DFT results

Task: estimate the HSE06 hybrid DFT result for AlAg5 (No. 123) (-1.5% [100] uniaxial strain).
Answer: volume 17.1 Å³ per atom

Q: What does r2SCAN meta-GGA give for ordered Mg0.25Cd0.5Zn0.25S (No. 156)?
A: The volume is 23.2 Å³ per atom.